First-principles data

## La6Cu6O17 (C2/m)
DFT-r2SCAN results
mean Bader charge (La): 2.16 e
mean Bader charge (Cu): 1.19 e
mean Bader charge (O): -1.18 e

## KMnGeF5 (C2/c)
r2SCAN+U shifted to the HSE06 gap results
refractive index at long wavelengths: 1.55
electronic permittivity: 2.39
refractive index at 589 nm: 1.57
birefringence at long wavelengths: 0.024
birefringence at 589 nm: 0.029
Abbe number: 33

## La3ZrIn12 (P4/mmm)
DFT-r2SCAN results
resistivity times mean free path along worst axis: 23.8 ×10⁻¹⁶ Ω m²

## La2Rh3Al (R-3m)
DFT-r2SCAN results
calculated band gap: 0.00 eV

## Cs3RhO3 (Cmcm)
r2SCAN+rVV10 results
electron effective mass: 2.40 electron masses

## SrPd3In3 (P6_3/m)
DFT-r2SCAN results
states at the Fermi level per eV per atom of its element (Sr 4d): 0.17
states at the Fermi level per eV per atom of its element (Pd 4d): 0.12
states at the Fermi level per eV per atom of its element (In 5s): 0.052
states at the Fermi level per eV per atom of its element (In 5p): 0.31

## BaSbF (P2_1/m)
DFT-HSE06 results
calculated band gap: 0.00 eV

## Mg4Au2In (R-3m)
DFT-r2SCAN results
states at Fermi level with spin-orbit coupling: 0.33 per eV per atom

## Sc6CrO12 (R-3)
r2SCAN + spin-orbit coupling results
r2SCAN gap with the coupling: 1.07 eV

## Pa2ICl8 (C2/m)
r2SCAN+rVV10 results
formation energy: -2.00 eV per atom

## KBi(NO3)Cl3 (P2_1/c)
DFT-r2SCAN results
calculated least direct gap with spin-orbit coupling: 3.31 eV

## AgAuF2 (R-3m)
DFT-r2SCAN results
formation energy: -0.93 eV per atom

## BaPuAu2Sn2 (P-3m1)
DFT-r2SCAN results
sizes of spin moments (with spin-orbit coupling, Pu): 4.86 μB

## indium(III) telluride (I4_1md)
r2SCAN+rVV10 results
bulk modulus: 15 GPa

## Sc2Ir5SiB2 (P4/mbm)
DFT-r2SCAN results
electrons per atom (filled shells, B 2p): 2.6
band centre from the Fermi level (filled shells, B 2p): -5.57 eV

## C15H23NO5 (P1)
r2SCAN+rVV10 results
elastic constant (C45): -1.5 GPa
elastic constant (C46): 0.2 GPa
elastic constant (C56): 0.4 GPa

## KAgSe (P4/nmm)
r2SCAN+rVV10 results
bulk over shear modulus: 2.23
longitudinal sound speed: 3.32 km/s
transverse sound speed: 1.76 km/s
mean sound speed: 1.96 km/s
Debye temperature: 199 K
minimum lattice thermal conductivity: 0.44 W/(m K)

## TlPuF4 (P4/mmm)
DFT-r2SCAN results
electron effective mass: 17.00 electron masses

## TaRh2Au (Pmmn)
DFT-r2SCAN results
volume: 15.3 Å³ per atom

## CuAgAu (P21/m)
DFT-r2SCAN results
resistivity times mean free path along worst axis: 13.7 ×10⁻¹⁶ Ω m²

## RaHg5 (P6/mmm)
DFT-r2SCAN results
electrons per atom (filled shells, Hg 5d): 10
band centre from the Fermi level (filled shells, Hg 5d): -7.52 eV

## TiTaPd4 (P4/mmm)
DFT-r2SCAN results
interband ε2 (3 eV): 25
interband ε2 (5 eV): 9.9

## Ca2Pd4AlSi3 (P-4m2)
DFT-r2SCAN results
unscreened plasma energy of free electrons: 5.15 eV
least unscreened plasma energy over polarisations: 4.45 eV
lowest plasmon: 14.74 eV
plasmonic quality −ε1/ε2 at 633 nm: 0.93
sunlight absorbed by an opaque piece: 31 %
daylight through a 10 nm film: 40 %

## SrCaPtAl (R3m)
r2SCAN+rVV10 results
bulk modulus: 30 GPa

## ZrTi2Pt9 (P4/mmm)
DFT-r2SCAN results
remark: metallic, and in good metals electrons carry most of the heat
bulk over shear modulus: 2.16
longitudinal sound speed: 4.85 km/s
transverse sound speed: 2.59 km/s
mean sound speed: 2.89 km/s
Debye temperature: 346 K
minimum lattice thermal conductivity: 0.90 W/(m K)

## Na3BaSr2Bi3 (Amm2)
r2SCAN+rVV10 results
electron mass (along a): 0.10 m_e
electron mass (along b): 0.11 m_e
electron mass (along c): 0.11 m_e

## MgNi2TeO6 (P2_1/c)
r2SCAN+U shifted to the HSE06 gap results
refractive index at long wavelengths: 1.96
electronic permittivity: 3.84
refractive index at 589 nm: 2.00
birefringence at long wavelengths: 0.046
birefringence at 589 nm: 0.050
Abbe number: 34

## MgCd7Te8 (F-43m)
r2SCAN+rVV10 results
electron effective mass: 0.11 electron masses

## C12H11NO3 (P-1)
r2SCAN+rVV10 results
mean Bader basin volume (C): 9.3 Å³
mean Bader basin volume (H): 5.9 Å³
mean Bader basin volume (O): 16.6 Å³
mean Bader basin volume (N): 13.2 Å³

## ZrTaIr2 (Amm2)
DFT-r2SCAN results
elastic constant (C11): 404 GPa
elastic constant (C12): 192 GPa
elastic constant (C13): 203 GPa
elastic constant (C22): 324 GPa
elastic constant (C23): 121 GPa
elastic constant (C33): 397 GPa

## MgZr4Zn (P4/mmm)
DFT-r2SCAN results
bulk modulus: 79 GPa

## HfZr2Ni2Pd2As4 (Pm)
DFT-r2SCAN results
states at Fermi level with spin-orbit coupling: 0.13 per eV per atom